First-principles data

[rev-vdW-DF2] reaction Ru(tmm)(CO)3* → Ru(tmm)(CO)2* + CO* on Ru(0001) precovered with 7.5 CO per nm², 1.59 nm² cell, tmm: trimethylenemethane (remark: this method missed its lab check on clean surfaces' barriers; an earlier saddle may be higher; the clean surface's value is doubtful): ΔE_TS relative to the clean surface (gas-phase reference for both) = 0.49 eV
[r2SCAN-D4/SMD//B3LYP-D4] the aqueous cleavage of the W-O bond of WO2(OH)-OWO2OH (a cluster model of WO3) by HF2⁻, 3 further explicit waters, etchant at 1 mol/L, a path on which the metal first binds the new group (remark: this method missed its lab check; includes the metal's uptake of water; the metal may hold too few waters; forms with a further bridge, which can be much lower, were left out): ΔG_PC relative to isolated reactants (T = 25 °C) = -85.5 kJ mol⁻¹
[r2SCAN ΔSCF on r2SCAN+rVV10 geometries] β-Si3N4(0001) with 6.0 NH2 and 6.0 NH per nm², C atom (in C3NiO3; bonded to O and Ni; one of 3 alike) of the adsorbed product of the step Ni(CO)4 → Ni(CO)3* + CO, coverage 0.67 per nm² (remark: not checked against measurements; the product may have lower forms; less sure, as electrons probably drifted into a level that the hole pulls down): C 1s core-level shift with respect to the C atom bound to O and Ni in gaseous Ni(CO)4 = -2.84 eV, C 1s final-state shift referenced to the C bonded to Ni and O in Ni(CO)4(g) = -1.16 eV
[harmonic transition-state theory on rev-vdW-DF2] reaction Al(CH3CH(CH2)CH3)(Me-amd)* → Al(CH3CH(CH2)CH3)* + Me-amd* on Al/Cu-terminated η2-CuAl(001) (axes b < c < a), Me-amd: N,N'-dimethylacetamidinate (remark: this method missed its lab check on barriers; a much lower path may exist): decadic logarithm of the forward rate coefficient in s⁻¹ at 200 °C = 2.5, decadic logarithm of the forward rate coefficient in s⁻¹ at 300 °C = 4.5, decadic logarithm of the forward rate coefficient in s⁻¹ at 400 °C = 6.0, log10(k_rev/s⁻¹) at 300 °C, per site at unit coverages = 6.9
[HSE06 (partly with r2SCAN force constants) + T-matrix and Boltzmann transport] indium gallium zinc oxide in R3m, B_Ga defect, chemically ordered cell, 1E20 defects/cc, each of charge +2, B relaxes away from the substitutional site, carrier scattering of phonons omitted (remark: the same calculation in r2SCAN missed its lab check on dopants that give free carriers; the real, disordered material conducts heat much less well): mean inverse phonon lifetime at 1.5 THz from the defect mass difference alone = 0.32 ns⁻¹, mean inverse phonon lifetime at 3 THz from the defect mass difference alone = 1.0 ns⁻¹, mean inverse phonon lifetime at 4 THz from the defect mass difference alone = 3.5 ns⁻¹
[r2SCAN + a Boltzmann size-effect model] YCoSi2 in Cmcm, (101) single crystal, in-plane transport perpendicular to [10-1], fully diffuse surface scattering (p = 0) (remark: not checked against measurements; its bulk resistivity comes from a calculation that missed its lab check): film resistivity ρ at t = 5 nm, T = 295 K = 119 μΩ-cm, film resistivity ρ at t = 10 nm, T = 295 K = 95.4 μΩ-cm, film resistivity ρ at t = 20 nm, T = 295 K = 84.2 μΩ-cm
[harmonic transition-state theory on r2SCAN+rVV10//rev-vdW-DF2] the reaction SiI2OH* → SiI2* + OH* on Si-terminated hexagonal MoSi2(10-11) (remark: the same calculation in rev-vdW-DF2 missed its lab check on barriers; the surface itself rearranges): log10(k_rev/s⁻¹) at 300 °C, per site at unit coverages = 8.1
[PBEsol ΔSCF on r2SCAN+rVV10 geometries] bare Si(111), with adatoms and rest atoms (2×2), Cl atom (in Cl3Zr; bonded to Zr; one of 3 alike) of reacted ZrCl4 (split into Cl3Zr (on Si) and Cl (on Si)), surface coverage 0.65 nm⁻² (remark: its lab check passed, but had no case like this; the real surface's full reconstruction is left out; other products may be lower): Cl 2p3/2 BE (vs. E_vac of the adsorbate-free surface, one-point calibration to experiment) = 203.51 eV
[DD-r2SCAN] hafnon (hafnium silicate), nearest-neighbor P_Si–Si_Hf pair, ground-state configuration in each charge state (remark: the supercell may bias an open shell's anisotropy; not checked against measurements): lowest eigenvalue of the elastic dipole tensor in charge state 0 (positive for lattice expansion) = -7.9 eV, second-largest principal component of the elastic dipole tensor for charge state 0 (positive if the defect expands the lattice) = -2.3 eV, largest principal value of the elastic dipole tensor in charge state 0 (positive for lattice expansion) = 4.7 eV
[ωB97M-V/C-PCM//B3LYP-D4] neutral hydrolysis of the Si–C bond of the SiC or SiCO model cluster Si(OH)3-CH2SiH3 in water, 6 additional explicit water molecules, pure water, associative mechanism (remark: this method missed its lab check): Gibbs free energy of activation ΔG‡ at 25 °C for the greatest climb from the reactants or any previously reached minimum = 185.3 kJ mol⁻¹, log10 of the Eyring rate constant per bond (s⁻¹) in pure water at 25 °C = -19.7
[DFT (r2SCAN)] Be substituted at the Ta position in non-crystalline Ir45Ta55, mean of the per-site values (remark: a learned potential made the glass): local magnetic moment of Be = 0 μ_B, d_NN of Be = 2.43 angstrom
[LAK on r2SCAN geometries] amorphous Ga-Zn oxide (Ga:Zn = 2:1), O atom (bonded to 2 Ga and 1 Zn; 2.79 Å from the defect) at an O vacancy holding one H (charge +1; as H on metal; the missing O was bonded to 2 Ga and 2 Zn; nearest metals Ga at 1.7 Å, Ga at 2.2 Å, Zn at 2.5 Å, Zn at 2.5 Å and Zn at 2.9 Å) (remark: such values missed their lab check; a learned potential made the glass): ¹⁷O quadrupole coupling constant (C_Q) = 4.76 MHz
[DFT (r2SCAN)] tungsten carbide in P-6m2, dissolved Zr, element-rich limits at μ_i = μ_i(pure element) or where a vacancy formation energy reaches zero, other compounds neglected (remark: this method missed its lab check; may not be converged with the cell's size; this route is in doubt): W-rich equilibrium activation enthalpy of diffusion via V_W, with its most stable site as the zero of energy = 9.70 eV, Q (V_W mechanism, equilibrium, C-rich, from the most stable site) = 9.24 eV
[hybrid DFT (HSE06)] O vacancy in the near-interface region of amorphous Al2O3 on (001)-oriented bixbyite In2O3, d = 1.1 Å from interface 2 into a-Al2O3, first shell 3 Al / 1 In (remark: one site in one model; a charge may be bound only by the small cell; this method missed its lab check): isotropic In-115 hyperfine coupling constant of the atom with the largest spin density, charge state +1 = 4716.0 MHz
[HSE06 on r2SCAN geometries] amorphous In-Ga-Zn-O (In:Ga:Zn = 2:2:1), In atom (bonded to 5 O; 2.80 Å from the defect) at interstitial H (charge -1; as a hydroxyl; nearest metals In at 2.6 Å, Ga at 2.7 Å, In at 2.8 Å, Ga at 2.8 Å and In at 2.8 Å) (remark: such values missed their lab check, which had only other elements; a learned potential made the glass; metals trap two of the electrons, and in HSE06 such forms are almost never as stable as charge +1; includes a lasting rearrangement of the glass): QCC C_Q for In-115 = 185 MHz
[PBEsol ΔSCF on r2SCAN+rVV10 geometries] clean c-TaN(100) with a distorted structure, I atom (bonded to 2 Ta of the surface) of reacted HI (split into I (on Ta) and H (on Ta)), surface coverage 0.65 nm⁻² (remark: its lab check passed, but had no case like this; the thin slab distorts; the surface is metastable, as it has a lower form; the slab is probably too thin, so it may be 0.4 eV off; other products may be lower): I 3d5/2 binding energy (referenced to the Fermi level, calibrated to one measured line) = 619.81 eV